{"formula": "Sc2SeTe", "sg": "R-3m, No. 166", "xc": "DFT (r2SCAN)", "volume [Å³/atom]": 22.8}
{"formula": "NaAlTe2", "sg": "P-4m2, No. 115", "xc": "hybrid DFT (HSE06)", "calculated minimum direct band gap [eV]": 2.025}
{"formula": "CdBr3", "sg": "C2", "xc": "PET-OMAD-S (machine-learned potential)", "lowest optical-branch frequency at the BZ center (negative for an imaginary mode) [cm⁻¹]": 19.03}
{"formula": "KNaCdSnS4", "sg": "I-4, No. 82", "xc": "DFT (LDA)", "effective mass of electrons [m_0]": 0.26}
{"formula": "CaPbCdO2I2", "sg": "Cm, No. 8", "xc": "DFT (PBEsol)", "formation energy from the elements [eV per atom]": -1.52}
{"formula": "BiSeBr", "sg": "P2_1/m, No. 11", "xc": "PET-OMat-S+D3(BJ) (machine-learned potential)", "max. Γ phonon freq. (computed cell) [cm⁻¹]": 180.3}
{"formula": "RbNaTiO3", "sg": "Cmcm, No. 63", "xc": "DFT (r2SCAN)", "effective mass of electrons [m_0]": 1.78}
{"formula": "Li2Hg2PSb", "sg": "R3m, No. 160", "case": "-1% uniaxial strain along [1-100]", "xc": "OFR2", "calculated band-gap energy [eV]": 0.00}